DFT results

SiO2 (amorphous, OH coverage 4.1 nm⁻²), reaction O-H* + SiH2(NHtBu)2 → O-SiH(NHtBu)2* + H2 (first ligand exchange), slab area 1.45 nm² per cell by rev-vdW-DF2//r2SCAN+rVV10 (remark: not checked against measurements; one patch of a glass that a learned potential made) => pre-reaction adsorption energy (negative = energetically favorable) -1.29 eV, overall reaction energy ΔE (isolated reactants → isolated products) -1.89 eV, energy of the separated products relative to the separated reactants for the best site identified -2.07 eV, net energy change for adsorption plus surface reaction, starting from separated reactants and excluding product desorption -1.96 eV, energy change on desorption of the product molecule (adsorbed → gas) 0.07 eV
bare monoclinic HfO2(-111), etch step HF(g) → F (on 1 Hf) + H (on 1 O) (HF splitting its H-F bond, starting over Hf and O), 1.31 nm² cell by HSE06-D3(BJ)//r2SCAN+rVV10 (remark: not checked against measurements) => adsorption energy of the reactant in the initial state, negative when bound -0.28 eV, product energy with respect to the separated reactants -2.11 eV